Simulation summary

Crystal & Space group & System & Functional & Remark & Result & lab value \\
\hline
Sb4SSe2Te3 & - & neutral Te-on-Se antisite (6-fold site) in a sheet, 20-atom cell, from the pure elements & DFT-PBEsol & - & ΔE$_{f}$ 0.34 eV & - \\
AsP & R3m & - & DFT (LDA) & doubtful: it includes the strain energy of another functional's geometry & formation energy per atom 0.03 eV atom⁻¹ & - \\
CaGa$_{3}$Si & I4mm & - & MACE-MPA-0 (machine-learned potential) & - & maximum zone-centre vibrational frequency of the computational cell 307.6 cm-1 & - \\
Na$_{3}$I$_{2}$Br (11$\bar{2}$0) & P$\bar{6}$m2 & 8.6 Å film & DFT-PBEsol & - & surface energy σ 0.19 J m⁻² & - \\
Ba$_{2}$CeSnO$_{6}$ & P4/mmm & - & DFT-PBEsol & - & lattice parameter along the a axis 6.026 angstrom; c-axis lattice parameter 4.304 angstrom; mass density 6.687 g cm⁻³; average nearest-neighbor distance ⟨d$_{NN}$⟩ 2.273 angstrom; Ba–neighbour distance averaged over the 12 closest atoms 3.024 angstrom & - \\
ZnSnAsP & Cc & - & DFT-r2SCAN & - & lattice parameter along the a axis 8.141 angstrom; b-axis lattice constant 8.143 angstrom; c-axis lattice parameter 7.058 angstrom; mass density 5.038 g cm⁻³; average nearest-neighbor distance ⟨d$_{NN}$⟩ 2.436 angstrom; β angle of the conventional unit cell 125.2 ° & - \\
Zn$_{2}$SnO$_{4}$ & Pbam & - & DFT-r2SCAN & - & lattice parameter along the a axis 5.198 angstrom; b-axis lattice constant 9.592 angstrom; c-axis lattice parameter 3.259 angstrom; mass density 6.407 g cm⁻³; average nearest-neighbor distance ⟨d$_{NN}$⟩ 1.957 angstrom; smallest interatomic separation 1.933 angstrom & Zn2SnO4 (spinel, Fd-3m): density = 6.393 g/cm³ (X-ray density) \\
ordered Ba$_{0.5}$Ca$_{0.5}$Mg$_{4}$Y & P3m1 & - & WC & - & formation energy per atom -0.08 eV atom⁻¹ & - \\
FeCoSi$_{4}$ (100) & C2/m & 12.3 Å film & DFT-PBEsol & doubtful & vacuum work function 5.05 eV & - \\
GaS & - & As substituting for S in a sheet, under +1.2% of biaxial strain in its plane, 5.56% As & HSE03 & - & theoretical maximum gap around the Fermi energy 1.783 eV; theoretical highest occupied to lowest unoccupied eigenvalue gap 0.654 eV; total magnetization of the cell 1 μ_B; maximum site-projected spin moment 0.259 μ_B & - \\
RbTlTe (010) & Pnma & 5.1 Å film & r2SCAN+D3(BJ) & - & conduction band minimum below the vacuum level 1.13 eV & - \\
In$_{2}$NAs & R3m & neutral arsenic vacancy ($\mathrm{V_{As}}$), 52-atom cell & DFT-PBEsol & - & average outward relaxation of the first-neighbor shell around the defect -0.205 angstrom; displacement d$_{max}$ of the most displaced host atom 0.482 angstrom & - \\
BaSrTi2O6 & P4mm & neutral O vacancy (site 3 of 4), 30-atom cell & DFT-PBEsol & doubtful: the moment doesn't fit the electron count, so bands are partly filled on this k-mesh & theoretical maximum gap around the Fermi energy 1.965 eV; theoretical highest occupied to lowest unoccupied eigenvalue gap 0.000 eV & Ba0.5Sr0.5TiO3 (alloy, Pm-3m): optical gap = 3.2 eV (film, spin-coated at 8000 rpm on Si, annealed at 850 C, Tauc plot from reflectance) \\
ordered WSe$_{1.25}$Te$_{0.75}$ & P3m1 & phosphorus at the selenium position ($\mathrm{P_{Se}}$) (site 2 of 5), 20% P & PBE+D3(BJ) & - & lattice parameter along the a axis 3.358 angstrom; c-axis lattice parameter 25.94 angstrom; avg. dopant–NN distance (3 neighbors) 2.396 angstrom; relative variation of the volume per atom -1.401 % & - \\
InS & - & 2D sheet & HSEsol & - & IP 7.01 eV & - \\
TiNbCN & P4/mmm & neutral titanium antisite on the niobium site ($\mathrm{Ti_{Nb}}$), 32-atom cell, from the pure elements & DFT-r2SCAN & doubtful: it includes the strain energy of another functional's geometry & ΔE$_{f}$ -1.22 eV & - \\